Computed values

SrHfGe2O6 in F-43m was studied in HSE06 hybrid DFT, where its mass density equals 7.002 g cm⁻³, its mean NN distance equals 2.071 Å, its unit cell dimension a equals 7.837 Å and its mean first-shell distance at the Ge site equals 2.473 Å.

A sheet of ScSbSe3 (+1.6% biaxial strain in its plane) was studied in LAK, where its harmonic average of the effective mass of holes over crystal directions equals 0.459 m₀, its energy difference ΔE with respect to the unstrained lattice equals 4.392 meV atom⁻¹ and its average in-plane stress (tensile positive) equals 1.637 N/m.

HfIrAg in Cmcm was studied in SevenNet-0 (machine-learned potential) (remark: doubtful: it relaxed to a cell whose proportions differ from the given one's by over 8%), where its V/N equals 18 Å^3/atom.

Al5Zn in Pmma was studied in DFT (PBEsol), where its density of states within about 0.4 eV of the Fermi energy equals 0.395 states/eV per atom.

ordered Sc0.6In0.4N in Immm (-1.5% biaxial strain in the (100) plane) was studied in r2SCAN meta-GGA, where its V/N equals 12 Å^3/atom.

Within PET-OMat-S (machine-learned potential), Y3MnFeSb3O14 in R-3m is found to have a bulk modulus B of 155 GPa.

Within mBEEF, Ce2CoRuSi2 in P-4m2 is found to have a density of states within about 0.2 eV of the Fermi energy of 0.975 states/eV per atom, a spin polarisation of the electronic states near the Fermi level of 57.71 % and a highest spin magnetic moment among all atomic sites of 0.855 Bohr magnetons.

Within PBEsol+D3(BJ), C6F8O4 in P-1 (+3% uniaxial strain along [100], other dimensions held) is found to have a calculated VBM–CBM gap of 3.1 eV.

CaMoO4 in P4/nbm was studied in DFT (PBEsol), where its median optical transition energy E_med equals 7.033 eV.

Within PET-OMat-S (machine-learned potential), Cu3Ag3In2 in R-3m (+1.5% biaxial strain in the (10-10) plane) is found to have an energy difference ΔE with respect to the unstrained lattice of 2.409 meV atom⁻¹ and an average in-plane normal stress (+ tensile, − compressive) of 1.535 GPa.

Within SevenNet-l3i5 (machine-learned potential), BaLaTi2N5 in P4/mmm is found to have a lowest zone-centre optic mode frequency (negative when imaginary) of 95.41 cm-1.

tetragonal Zn2TiO4 (-0.75% biaxial strain in the (001) plane) was studied in HSE06 hybrid DFT, where its strain along the (001) plane normal equals 0.946 %.

Within OFR2, Nb4CrMoB4 in P4/m is found to have a V/N of 12 Å^3/atom.

C4I2F6Te in C2/c was studied in SG4, where its calculated VBM–CBM gap equals 2.2 eV.

HgMg4S3Se2 in Imm2 was studied in SCAN (remark: doubtful: it includes the strain energy of another functional's geometry), where its formation energy from the elements equals -1.3 eV atom⁻¹.

Within PET-OMat-S (machine-learned potential), RuPd3Ir2Si3 in Amm2 is found to have a V/N of 14 Å^3/atom.